According to optB88-vdW, Pb2HfTiS6 (space group #38) has an average volume per atom of 24.4 Å³ per atom.
According to DFT-PBEsol, MoPt (space group #123) (lattice parameters set to CoPt values) has an average nearest-neighbor distance ⟨dNN⟩ of 2.622 Å and a mean distance between the molybdenum site and the 12 closest atoms of 2.634 Å.